First-principles data

| formula | system | method | WBI(Ti–O_leaving) | q$_{IAO}$(central Ti) [e] | IAO charge on the leaving O [e] |
|---|---|---|---|---|---|
| transition state for aqueous cleavage of the Ti-O bond in the Ti(OH)$_{3}$-OTi(OH)$_{3}$ cluster model of TiO$_{2}$ by OH⁻ | 6 further explicit waters, etchant at 1 mol/L, hydrolysis; at this point: Ti-O breaks | ωB97M-V/SMD//B3LYP-D4 | 0.10 | 1.50 | -0.82 |
| fourth transition state in the aqueous cleavage of the Ti-O bond of Ti(OH)2F-OTi(OH)3 (a cluster model of TiO2) by H2O2 (keeping its O-O bond) | 3 further explicit waters, etchant at 1 mol/L, a path on which the metal first binds the new group; at this point: Ti-O breaks | ωB97M-V/SMD//B3LYP-D4 | 0.08 | 1.49 | -0.81 |
| TS of water-induced Ti–O bond cleavage in Ti(OH)$_{3}$–OTi(OH)$_{3}$, a TiO$_{2}$ cluster model, in aqueous solution | 2 further explicit waters, in pure water, hydrolysis; at this point: Ti-O breaks | ωB97M-V/SMD//B3LYP-D4 | 0.06 | 1.52 | -0.80 |
| second transition state (TS2) in the mechanism by which HF cleaves the Ti–O bond of Ti(OH)$_{3}$-OTi(OH)$_{3}$ (a cluster representing TiO$_{2}$) in water | 2 further explicit waters, etchant at 1 mol/L, a path on which the metal first binds the new group; at this point: Ti-O breaks | ωB97M-V/SMD//B3LYP-D4 | 0.07 | 1.43 | -0.73 |